| compound | space group | theory | V/N [Å³/atom] |
|---|---|---|---|
| orthorhombic LaPtGaSi | Cmcm | MACE-MPA-0 (machine-learned potential) | 20.9 |